Computed values

compound, symmetry, case, theory, remark, result
sulvanite-type Cu₃VSe₄, -, electrons, HSE06 + SOC, -, Seebeck coefficient at 600 K (doping 1e+18 per cm³) -781 μV/K; Seebeck coefficient at 600 K (doping 1e+19 per cm³) -583 μV/K; Seebeck coefficient at 600 K (doping 1e+20 per cm³) -386 μV/K; Seebeck coefficient at 600 K (doping 1e+21 per cm³) -198 μV/K
CsHg₂AuBr₈, No. 2, -, r2SCAN+rVV10, -, field gradient Vzz (Hg) -45.2 ×10²¹ V/m²; field gradient's asymmetry (Hg) 0.05
TiTe₂(0001) (P3̄m1)/Bi₂O₃(111̄) (P2₁/c), -, -, r2SCAN+rVV10 with HSE06 band edges, this method failed a lab check: a barrier's change between two metals on one substrate, electron barrier 2.07 eV
Im-3m Ta(100) on P3221 SiO2(01-11), -, -, r2SCAN+rVV10, this method failed a lab check: work of separation, work of separation 2.21 J/m²
hexagonal BaTiO₃, -, native titanium interstitial, r2SCAN with HSE06 band edges, "further charges may be stable; The perfect crystal gains by a distortion that a defect or a carrier set off in another calculation, so it is probably unstable at 0 K, and these numbers are for the undistorted form", classical barrier to nonradiative capture (hole capture at charge +3) 1.65 eV
Pt₂CuSn₄, No. 166, -, r²SCAN, -, field gradient Vzz (Pt) -3.55 ×10²¹ V/m²; field gradient's asymmetry (Pt) 0.00
Cu₂Sc₂O₅, No. 33, "neutral scandium-site vacancy, under Sc-rich growth conditions, 4a site at x = 0.21, y = 0.28, z = 0.39", r²SCAN, -, unrelaxed formation energy 13.33 eV
HfZr3O8, I-42m, "Al on Hf's site, in the growth that favours it most", r2SCAN with HSE06 band edges, -, formation energy with Fermi level at valence band top (charge +3) -1.44 eV; formation energy with Fermi level at valence band top (charge +2) -0.54 eV; formation energy with Fermi level at valence band top (charge +1) 0.57 eV; formation energy with Fermi level at valence band top (charge 0) 2.37 eV; formation energy with Fermi level at valence band top (charge -1) 3.36 eV
BaPtAuSb2, P21/m, 197Au Mössbauer spectrum, r2SCAN+rVV10, -, quadrupole splitting (Au) -0.63 mm/s; field gradient Vzz (Au) -5.50 ×10²¹ V/m²; field gradient's asymmetry (Au) 0.74
YAlIrO₆, No. 163, -, r2SCAN + SOC, -, "orbital moments (spins along [0.22 0 1], Ir) -0.026 μB; orbital moments (spins along [0.22 0 1], O) 0.013 μB; orbital moments (spins along [1 0 −0.06], Ir) -0.002 μB; orbital moments (spins along [1 0 −0.06], O) 0.011 μB"
PuRh2, Fd-3m, -, r²SCAN, -, interband ε2 (0.5 eV) 105; interband ε2 (0.75 eV) 85; interband ε2 (1 eV) 58; interband ε2 (1.25 eV) 44; interband ε2 (1.5 eV) 44; interband ε2 (2 eV) 27
HgGa₂Se₂, No. 166, -, r2SCAN + SOC, -, undoped conductivity over relaxation time (600 K) 1e-05 ×10¹⁸ per Ω m s